First-principles data

* BiMg2O6Sb [R-3, rhombohedral]: HISS (remark: without LO-TO splitting) top optical phonon 751 cm-1